Simulation summary

Formula	Space group	System	Method	Remark	Result
free-standing (010) slab of polar orthorhombic (Pca21) HfO$_2$ with 6 cation layers	-	polar axis c, 2×1 cell, bare, doped with 1 Ti for Hf per 53 Å² cell, dopants in the outermost cation layer at the face with the higher vacuum level before doping	PBEsol on r2SCAN+rVV10 geometries	not checked against measurements	energy of solution of rutile TiO$_2$ with formation of monoclinic HfO$_2$ -0.661 eV per Ti; change with doping in E$_{vac}$(high) − E$_{vac}$(low), with high and low denoting the faces as ranked before doping -0.19 eV
β-silicon nitride	No. 176	point defect Sr$_\text{Si}$, charge state -2, off-site Sr (interstitial–vacancy-like), free-carrier scattering neglected, defect concentration 1×10²⁰ cm⁻³, directionally averaged	PBEsol (partly with r2SCAN force constants) + T-matrix and Boltzmann transport	the same calculation in r2SCAN missed its lab check on dopants that give free carriers; the defect's scattering is probably a little low; this method makes the pure crystal's conductivity far too high	defect-induced thermal resistivity at 300 K 13 m K/kW
4H-silicon carbide	-	Mg$_\text{Si}$–S$_\text{C}$ pair, polytype 4H, total charge Q = 0, local symmetry C_3v	RPBE at r2SCAN's lattice	-	average distance between the defect Mg atom and 3 neighboring C atoms 2.025 angstrom
wurtzite zinc oxide	No. 186	point defect Os$_\text{Zn}$, charge +3, spin 1/2, about Cs symmetry, nucleus: O with 1 Os at 2.02 Å and 3 Zn at 2.06 to 2.08 Å, 2.02 Å from the atom with the most spin	HSE06	-	¹⁷O A-tensor eigenvalue of smallest magnitude 4.61 MHz; ¹⁷O A-tensor eigenvalue of intermediate magnitude 6.34 MHz; ¹⁷O principal hyperfine coupling constant (largest in magnitude) -23.4 MHz; core correction A$_{1c}$ to the ¹⁷O Fermi-contact hyperfine coupling 6.48 MHz
sodium-doped ZrO$_2$, monoclinic P21/c polymorph, 6.25% cation-site substitution, 4.69% of O sites vacant as compensation	-	σ = 0, single SQS configuration, Zr$_{30}$Na$_2$O$_{61}$	HSE06	not checked against measurements	shortest lattice parameter of the pseudocubic cell 5.159 angstrom; middle pseudocubic lattice parameter 5.198 angstrom; longest pseudocubic lattice constant 5.331 angstrom
the reaction SiH2I2* → SiH2I* + I* on Si-terminated TaSi2(10-12) precovered with 6.5 I per nm²	-	1.53 nm² cell	RPBE//rev-vdW-DF2	the surface itself rearranges; the layer rearranges into a higher form than its reference, and a lower one may exist; the barrier may be far too high, as the path may not begin at the reactant's lowest pose; the search may have missed a lower arrangement of the layer	reverse activation barrier from the separately adsorbed products 0.60 eV
molybdenum disilicide	No. 139	antisite disorder, S = 0.76, where S = 1 is full order and S = 0 a random alloy, magnetic moments started ferromagnetic	LDA on PBEsol geometries	relaxed without spin	average local moment magnitude 0.00 Bohr magnetons; largest local magnetic moment magnitude 0.00 Bohr magnetons
hydroxylated α-Al$_2$O$_3$(0001), with 15.3 bridging OH per nm²	-	reaction O-ZnEt* + H2O → O-Zn(OH)* + C2H6 (co-reactant's ligand exchange; following O-H* + ZnEt2 → O-ZnEt* + C2H6; the grafted Zn is bonded to one O and two OH of the surface), calculated in a cell of 1.37 square nanometers	r2SCAN+rVV10	the reference surface relaxed to a lower form	ZPE(TS) − ZPE(adsorbed reactants) -0.14 eV; zero-point correction to E$_{TS}$ − E(separated reactants) -0.05 eV; ΔZPE of adsorption prior to reaction 0.09 eV; change in zero-point energy from isolated reactants to isolated products 0.06 eV
scandium trialuminide	No. 221	L12, pulled along [211], free to relax laterally and in shear	r²SCAN	-	lowest vibrational frequency of a small supercell strained 12.5% in tension (rigid translations removed, imaginary shown as negative) 1.82 THz; lowest vibrational frequency of a small supercell strained 15% in tension (rigid translations removed, imaginary shown as negative) 0.52 THz
surface reaction HCOOH* → HCOO* + H* over Ru(10$\bar{1}$5) at a Me-amd coverage of 2.4 per nm²	-	1.69 nm² cell, Me-amd: N,N'-dimethylacetamidinate	rev-vdW-DF2	-	r(O···H) of the scissile bond in the transition structure 1.34 angstrom; imaginary frequency of the transition state (magnitude, rigid slab) 1229 cm^-1; net atomic Bader charges summed over the adsorbate in the transition state -0.43 e; zero-point energy correction to the forward activation energy -0.19 eV
the reaction Si2H6* + F* → SiH3SiH2* + HF* on Si/Ti-terminated C54-TiSi2(131) (axes a < b < c)	-	-	r2SCAN+rVV10//rev-vdW-DF2	the same calculation in rev-vdW-DF2 missed its lab check	transition-state energy relative to the separately adsorbed reactants 2.20 eV
non-crystalline In–Ga–Zn oxide with [In]:[Ga]:[Zn] = 1:4:1	-	Ga atom (bonded to 5 O; 3.52 Å from the defect) at an O vacancy (charge +2; the missing O was bonded to 1 In, 2 Ga and 1 Zn; nearest metals Ga at 1.9 Å, Zn at 2.2 Å, In at 2.3 Å, Ga at 2.4 Å and Ga at 3.5 Å)	r²SCAN	not checked against measurements; a learned potential made the glass; includes a lasting rearrangement of the glass; without the cell's charged background, about 0.2 eV higher per unit of positive charge; with the core hole its sign may differ	Ga 1s BE shift (initial state only) vs. mean Ga BE of the defect-free film -0.28 eV; initial-state Ga 1s core-level shift (CLS) from the same atom's binding energy in the pristine structure 0.00 eV
freestanding (001)-oriented film of TiO$_2$ in the α-PbO$_2$ structure (Pbcn, 6 cation layers thick)	-	indexed using lattice parameters 4.5, 5.5 and 4.9 Å, 2×1 simulation cell, 3 H$_2$O per 50 Å² added to each of the two surfaces	one-shot HSE06 on r2SCAN+rVV10 orbitals and geometries	not checked against measurements; these methods wrongly put other TiO2 phases below rutile	formation energy from bulk rutile (P42/mnm) and free H$_2$O molecules at 0 K 15.4 meV per cation; E$_{rel}$ of the parent bulk (ref. bulk rutile, P42/mnm) -8.7 meV per cation
non-crystalline In–Ga–Zn oxide with [In]:[Ga]:[Zn] = 2:1:3	-	In atom (bonded to 5 O; 3.90 Å from the defect) at interstitial H (charge +1; as a hydroxyl; nearest metals Ga at 2.5 Å, In at 2.5 Å, Ga at 2.8 Å, Zn at 2.9 Å and In at 2.9 Å)	r²SCAN	such values missed their lab check, which had only other elements; a learned potential made the glass	nuclear quadrupole interaction constant C_Q(¹¹⁵In) -153 MHz; asymmetry η$_Q$ of the quadrupole coupling tensor 0.87
amorphous oxide of Ga and Zn in the atomic ratio 1:2	-	O atom (bonded to 3 Ga; 3.09 Å from the defect) at interstitial H (charge -1; as H on metal; nearest metals Zn at 1.6 Å, Zn at 1.7 Å, Ga at 2.7 Å, Zn at 3.0 Å and Ga at 3.5 Å)	r²SCAN	not checked against measurements; a learned potential made the glass; usually not the lowest form at this charge; includes a lasting rearrangement of the glass; without the cell's charged background, about 0.2 eV higher per unit of positive charge; with the core hole its sign may differ	O 1s BE shift (initial state only) vs. mean O BE of the defect-free film 0.66 eV; initial-state O 1s core-level shift (CLS) from the same atom's binding energy in the pristine structure -0.21 eV
amorphous InGaZnO$_4$	-	O atom (bonded to 3 In and 1 Zn; 3.96 Å from the defect) at interstitial H (charge +1; as a hydroxyl; nearest metals Ga at 2.6 Å, In at 2.7 Å, In at 2.7 Å, Ga at 3.0 Å and Zn at 3.4 Å)	HSE06 on r2SCAN geometries	such values missed their lab check; a learned potential made the glass; includes a lasting rearrangement of the glass; the sign means little, as η is near 1	C_Q (e²qQ/h) of ¹⁷O -2.50 MHz
w-aluminum nitride	-	B$_\text{Al}$–O$_\text{N}$ pair, charge 0, spin 1/2, about Cs symmetry, nucleus: Al with 4 N at 1.87 to 1.92 Å, 3.09 Å from the atom with the most spin, mean of 2 alike	r2SCAN on HSE06 geometries	the sign means little, as η is near 1	²⁷Al C$_Q$ -2.31 MHz
bare NiAl(110)	-	ordered monolayer of the thiol C8H18S (R-SH → RS* + ½ H2, R = octyl), 3.46 molecules per nm², 2 per cell	r2SCAN+rVV10 on rev-vdW-DF2 geometries	not checked against measurements	SAM formation energy per molecule vs the unfunctionalized surface and gas-phase precursor (negative if exothermic) -1.87 eV; Φ$_{bare}$ 4.88 eV
adsorbate-free Pd(111)	-	surface Pd atom (bonded to 9 Pd, and to F of the adsorbate; level with the adsorbate-free surface's top heavy atom; one of 3 alike) beside reacted NF3 (split into F2N (on Pd) and F (on Pd)), coverage = 0.95/nm2	r2SCAN on r2SCAN+rVV10 geometries	other products may be lower	ground-state q$_{Bader}$(Pd) 0.16 e; QTAIM charge of Pd in the presence of the core hole, including the hole's charge 0.30 e; range of initial-state Pd 3d5/2 core-level shifts among like atoms (max − min) 0.10 eV
[Zn(C$_2$H$_6$O$_7$P$_2$)(H$_2$O)$_4$] = [Zn(C$_2$H$_5$O$_7$P$_2$)(H$_2$O)$_4$]⁻ + H⁺ in aqueous solution	-	ligand, in any protonation state: 1-hydroxyethane-1,1-diphosphonate	ωB97M-V/C-PCM//B3LYP-D4 with no outer waters and a literature proton hydration energy	the same calculation in ωB97M-V/SMD missed its lab check	pK_a at 25 °C 7.0
amorphous Si2N2O with 1.7 NH2, 3.4 OH and 3.4 NH per nm²	-	reaction NH2* + H2S → SH* + NH3 (surface group's replacement), calculated in a cell of 1.18 square nanometers	RPBE//r2SCAN+rVV10	not checked against measurements; a higher saddle may lie on the way; its edge-sharing tetrahedra may be unusually reactive; one patch of a glass that a learned potential made	intrinsic activation energy (adsorbed state to transition state) 0.73 eV; energy of the activated complex with the isolated reactants taken as zero 0.73 eV
Re(0001) whose terrace holds 5.7 Cl atoms per nm²	-	etch step *ReO3 + *Cl → ReO3Cl(g) (the Re is an adatom, and takes Cl from the terrace), simulation cell with a 1.05 nm² cross-section parallel to the surface	transition-state theory on rev-vdW-DF2//r2SCAN+rVV10	not checked against measurements; a higher saddle may lie on the way; the products lie above the transition state	lg(k/s⁻¹) for passage over the barrier at 25 °C -11.6; lg(k/s⁻¹) for passage over the barrier at 250 °C -1.4; lg(k/s⁻¹) for passage over the barrier at 600 °C 4.0
(2×1)-reconstructed Si$_{0.5}$Ge$_{0.5}$(100) with each dimer atom capped by a single H	-	surface Si atom (bonded to 3 Ge, and to Mg of the adsorbate; 0.1 Å above the adsorbate-free surface's top heavy atom) beside the adsorbed product of the step Si-H* + MgCp2 → Si-Mg(C5H5)* + CpH, coverage = 0.82/nm2	PBEsol ΔSCF on r2SCAN+rVV10 geometries	its lab check passed, but had no case like this; one random arrangement of the alloy; the product may have lower forms	binding energy E$_b$ of the silicon 2p3/2 level with respect to the vacuum level of the surface without adsorbates (calibrated to one measured line) 103.83 eV; Si 2p3/2 relative binding energy (substrate line set to zero) -0.26 eV
Co at the Σ3(112)[1$\bar{1}$0] symmetric tilt GB in fcc Rh	-	solute in place of Rh, solute density per area 1.41 nm⁻²	LDA	-	local magnetic moment on the Co solute 1.39 Bohr magnetons
diniobium nitride	No. 162	C trapped at a vacancy of N, energetically most favorable N site	PBEsol on rescaled r2SCAN geometries	not checked against measurements; the lowest interstitial has a host atom off its site, which may take a high barrier to reach; in the undisturbed crystal it would dissolve less, bind to vacancies more strongly and perhaps move faster	log10 of the vacancy concentration per host atom required to trap 50% of the C at 100 °C -26.7; log10 of the vacancy concentration per host atom required to trap 50% of the C at 400 °C -14.6; log10 of the vacancy concentration per host atom required to trap 50% of the C at 800 °C -9.1
SiHCl$_3$(ads) → SiCl$_3$(ads) + H(ads) on Si-terminated IrSi(011), axes b < a < c, at an Cl precoverage of 7.6 nm⁻²	-	1.57 nm² of surface per periodic cell	RPBE//rev-vdW-DF2	the layer rearranges into a higher form than its reference, and a lower one may exist	energy of the activated complex relative to the reactant in the gas phase 2.97 eV; transition-state energy relative to that on the clean surface, both referenced to the gas phase 2.57 eV
bixbyite indium oxide	No. 206	C$_\text{O}$–F$_\text{O}$ pair, charge 0, spin 1/2, about C1 symmetry, nucleus: In with 5 O at 2.15 to 2.33 Å and 1 C at 2.21 Å, 2.21 Å from the atom with the most spin	r2SCAN on HSE06 geometries	this charge is never the stable one; the isotropic part lacks core polarization	¹¹⁵In isotropic hyperfine constant -7.55 MHz; anisotropic ¹¹⁵In hyperfine interaction constant b (A∥ = a + 2b) 14.2 MHz
amorphous oxide of In and Zn in the atomic ratio 1:2	-	O atom (bonded to 1 In and 3 Zn; 3.13 Å from the defect) at interstitial H (charge -1; as H on metal; nearest metals Zn at 1.9 Å, In at 1.9 Å, Zn at 1.9 Å, Zn at 3.2 Å and Zn at 3.2 Å)	r²SCAN	such values missed their lab check; a learned potential made the glass; usually not the lowest form at this charge; includes a lasting rearrangement of the glass; the sign means little, as η is near 1	C_Q (e²qQ/h) of ¹⁷O -2.75 MHz; asymmetry η$_Q$ of the quadrupole coupling tensor 0.91
a-SiO$_2$ with OH:Si = 1:6 (Si$_{36}$O$_{75}$H$_6$ cell)	-	reaction Si-O + HBr → Si-Br + H-O of one molecule with one Si-O bond, attack at the Si of one SiO4 unit, 1.61 Å bond picked for low final-state energy, leaving O shared by 2 Si with a bridging angle of 141°	transition-state theory on r2SCAN+rVV10	not checked against measurements; the glass is a bond-switching model; may be several orders of magnitude too high; rough, as the saddle's unstable mode wasn't resolved; no tunnelling or back reaction	log10 of the first-order rate constant in s⁻¹ at 25 °C for a molecule adjacent to the bond -8.5; log10 of the reaction rate per bond in s⁻¹ at 25 °C, in equilibrium with the gas at 1 bar -13.6
N on Si's site with added H near the interface of HfO2 on Si(001)	-	2.1 Å into the Si from interface 1, the upper (001) face of Si against HfO2	HSE06	one site in one model; includes a wider rearrangement of the stack; not checked against measurements	passivation energy E$_{pass}$ vs. molecular H$_2$ (E$_F$ = E$_v$ + E$_g$/2 of Si, exothermic if negative) -0.86 eV
monoclinic hafnium oxide	-	Sn$_\text{Hf}$–W$_\text{Hf}$ pair, q = -1, S = 1/2, approximately C1 symmetry	HSE06	this charge is never the stable one; may be spin-contaminated	net spin magnetization summed over all Hf sites -0.01 electrons; net spin magnetization summed over all O sites -0.07 electrons; net spin magnetization summed over all Sn sites -0.38 electrons; net spin magnetization summed over all W sites 1.46 electrons
amorphous SiO2 with 4.1 OH per nm²	-	gain peak (mostly the bend of OH bonded to Si) in the infrared difference spectrum (after less before, reacting groups only, field normal to the surface, 20 cm-1 line width) of the step O-H* + SiMe3(OMe) → O-SiMe2(OMe)* + CH4, 1.5 nm² cell	r2SCAN+rVV10	not checked against measurements; one small patch, and a learned potential made the glass; the product may have lower forms	gain in integrated IR intensity per cell, taken as that of one line of matching height 55 km/mol